[LDA] ordered In0.5Al0.5S (100) surface (No. 140), 3.9 Å thick: γ_surf = 0.47 J/m2
[PBEsol] Hg2MgTe3 (010) surface (No. 44), 6.9 Å thick: γ_surf = 0.19 J/m2
[optB88-vdW] CoGeSn (110) surface (No. 216), 10.4 Å thick (remark: doubtful: it includes the strain energy of another functional's geometry): γ_surf = 0.97 J/m2
[PET-MAD-S 1.6 (machine-learned potential)] PdRh4Ti5 (101) surface (No. 123), 11.5 Å thick: γ_surf = 2.27 J/m2
[PBEsol] Al4PtRu3 (11-20) surface (No. 166), 10.5 Å thick: γ_surf = 2.47 J/m2
[HISS] NbRh5Zr6 (001) surface (No. 71), 13.7 Å thick (remark: doubtful: it includes the strain energy of another functional's geometry): γ_surf = 1.64 J/m2
[SG4] CuInY (10-10) surface (No. 189), 12.9 Å thick (remark: doubtful: it includes the strain energy of another functional's geometry): γ_surf = 1.53 J/m2
[r2SCAN] AgF2Na (100) surface (No. 12), 10.9 Å thick: γ_surf = 0.26 J/m2
[PBEsol] AgInSTe (Cc), (010) surface, 8.6 Å film: γ_surf = 0.34 J/m2
[r2SCAN] ordered Ba0.75Sr0.25 (100) surface (No. 12), 6.1 Å thick: γ_surf = 0.31 J/m2
[SevenNet-l3i5 (machine-learned potential)] L12 NbRh3 (111) surface, 4.4 Å thick: γ_surf = 1.55 J/m2
[r²SCAN+SOC] Pt3Sc2Sn (10-10) surface (No. 164), 8.0 Å thick (remark: doubtful: it includes the strain energy of another functional's geometry): γ_surf = 1.22 J/m2
[PBEsol] LiPSr (11-20) surface (No. 187), 10.6 Å thick: γ_surf = 0.95 J/m2
[r2SCAN] BaHfP2 (11-20) surface (No. 166), 5.8 Å thick: γ_surf = 1.01 J/m2
[mBEEF] CoHfSi (100) surface (No. 139), 5.5 Å thick (remark: doubtful: it includes the strain energy of another functional's geometry): γ_surf = 2.57 J/m2
[HSE12s] Ca2CuNi3Si2 (11-20) surface (No. 156), 4.0 Å thick (remark: doubtful: it includes the strain energy of another functional's geometry): γ_surf = 1.28 J/m2
[r²SCAN+rVV10] Ba2ScO4 (I4/mmm), (001) surface, 13.2 Å film: γ_surf = 0.67 J/m2
[PBEsol] BeCd3Te4 (100) surface (No. 121), 6.3 Å thick: γ_surf = 0.72 J/m2
[r²SCAN+D3(BJ)] Ge2Pt7Zr (100) surface (No. 139), 8.0 Å thick: γ_surf = 2.26 J/m2
[r2SCAN] MoV10 (001) surface (No. 12), 11.2 Å thick: γ_surf = 3.09 J/m2
[r²SCAN+SOC] ScSnSr (100) surface (No. 129), 4.8 Å thick (remark: doubtful: it includes the strain energy of another functional's geometry): γ_surf = 0.81 J/m2
[PBEsol] Au3Pd4Ti4 (101) surface (No. 139), 9.9 Å thick: γ_surf = 2.30 J/m2
[r2SCAN] CaRuIrSi2 (I-4m2), (100) surface, 8.2 Å film: γ_surf = 2.08 J/m2
[PET-MAD-S 1.6 (machine-learned potential)] MgPb3S4 (11-20) surface (No. 166), 8.1 Å thick: γ_surf = 0.30 J/m2